{"compound": "BiRh8Y3", "space_group": "#160", "method": "r²SCAN", "spectral reflectance R(λ) at 450 nm [%]": 55, "spectral reflectance R(λ) at 550 nm [%]": 62, "spectral reflectance R(λ) at 633 nm [%]": 65, "spectral reflectance R(λ) at 650 nm [%]": 66}
{"compound": "Ti13S24", "space_group": "P-1", "method": "r²SCAN", "Drude plasma energy ħΩ_p [eV]": 1.35, "Fermi velocity vF (rms) [×10⁵ m/s]": 1.83, "ρ0λ product [×10⁻¹⁶ Ω m²]": 53.4, "minimum unscreened plasma frequency [eV]": 0.68, "largest principal value of ωp [eV]": 1.72, "figure of merit ρλ along the optimal transport axis [×10⁻¹⁶ Ω m²]": 33.6}
{"compound": "IrCaSiN", "space_group": "#129", "method": "r²SCAN", "occupation n_5d per Ir atom": 8.2, "normalized first moment of the occupied Ir 5d projected density of states about EF [eV]": -3.61, "occupation n_3p per Si atom": 2.4, "normalized first moment of the occupied Si 3p projected density of states about EF [eV]": -5.05, "occupation n_2p per N atom": 4.6, "normalized first moment of the occupied N 2p projected density of states about EF [eV]": -3.10}
{"compound": "MoAg2I4O14", "space_group": "#15", "method": "r2SCAN shifted to the HSE06 gap", "n∞": 2.16, "electronic contribution to the dielectric constant": 4.68, "n at 589 nm": 2.25, "birefringence Δn at long wavelengths": 0.096, "589 nm birefringence": 0.109, "constringence": 17}